LDA on r2SCAN+rVV10 geometries run on unsupported 6-cation-layer Hf0.5Zr0.5O2 (100) slab cleaved from the antipolar Pbca phase, indices defined for lattice constants 10.0, 5.2, 5.1 Å, hafnium and zirconium occupying alternate planes, double-sided adsorption with 2 H2O per side in a 27 Å² cell (remark: the same calculation in r2SCAN+rVV10 missed its lab check; the bare film is only metastable) finished: integral adsorption energy per H2O, starting from the uncovered film (negative for exothermic uptake) = -2.061 eV
LDA on r2SCAN+rVV10 geometries run on unsupported 6-cation-layer HfO2 (001) slab cleaved from the antipolar Pbca phase, reference cell for hkl: 10.0 × 5.2 × 5.0 Å, adsorbate loading per face: 2 H2O per 52 Å² (remark: the same calculation in r2SCAN+rVV10 missed its lab check; the bare film is only metastable) finished: integral adsorption energy per H2O, starting from the uncovered film (negative for exothermic uptake) = -1.989 eV
LDA on r2SCAN+rVV10 geometries run on free-standing (112) slab of tetragonal (P42/nmc) ZrO2 with 8 cation layers, 2 O removed from each face of the 37 Å² slab cell with 2 F added for each one, indexed using cell edges of 3.6, 3.6 and 5.2 Å (remark: not checked against measurements; the bare film is only metastable; it may have no barrier to the lower form; only metastable) finished: oxygen-to-fluorine substitution energy of the bare film per O replaced by 2 F (reactant HF, byproduct H2O, negative if favorable) = -2.667 eV